{"formula": "germanium monoselenide", "case": "two-dimensional (2D) nanosheet", "xc": "DFT (PBE)", "ionisation energy [eV]": 4.52}
{"formula": "SrSnO2", "case": "sheet", "xc": "r2SCAN meta-GGA", "remark": "doubtful", "ionisation energy [eV]": 1.12}
{"formula": "Cu₃InO₂", "sg": "R3̄m", "case": "(0001) surface plane, 6.5 Å thick film", "xc": "DFT (PBEsol)", "ionisation energy [eV]": 4.79}
{"formula": "lithium magnesium nitride", "sg": "P4₂/mmc", "case": "(101) surface plane, 8.6 Å thick film", "xc": "DFT (PBEsol)", "ionisation energy [eV]": 3.25}